Simulation summary

| Compound | Space group | Functional | Remark | Net moment [μB per atom] |
|---|---|---|---|---|
| CuGeO$_{3}$ | #14 | r2SCAN+U+rVV10 | the magnetic order is undecided | 0.00 |
| Bi8Rh8O27 | P-4m2 | DFT (r2SCAN) | - | 0.00 |
| orthorhombic ZnSiN2 | Pna21 | DFT (r2SCAN) | - | 0.00 |
| Na$_{6}$MgCl$_{8}$ Suzuki phase | - | r2SCAN+rVV10 | - | 0.00 |
| YIrGe | #62 | r2SCAN+rVV10 | - | 0.00 |
| MgSc2O4 | Fd-3m | PBE0 | - | 0.00 |
| TiMoIr6 | Fm-3m | DFT (r2SCAN) | - | 0.00 |
| V$_{5}$Sb$_{4}$ | #87 | DFT (r2SCAN) | - | 0.64 |
| Ra$_{11}$Bi$_{10}$ | #71 | r2SCAN+rVV10 | - | 0.00 |
| AlHf$_{23}$N$_{12}$ | #25 | DFT-PBEsol | - | 0.00 |
| Mn$_{5}$Co$_{3}$ | #65 | DFT (r2SCAN) | - | 1.75 |
| Cs$_{8}$K$_{8}$Pb$_{15}$TcCl$_{48}$ | #1 | r2SCAN+rVV10 | the magnetic order is undecided | 0.06 |
| Tb$_{2}$Pt$_{2}$Pb | #127 | DFT (r2SCAN) | 4f moments left out | 0.00 |
| Sn$_{15}$TaTe$_{16}$ | #160 | r2SCANh | - | 0.09 |
| Ca3As4 | Fdd2 | r2SCAN+rVV10 | - | 0.00 |
| Sc3CuGe3 | C2/m | r2SCAN+rVV10 | - | 0.00 |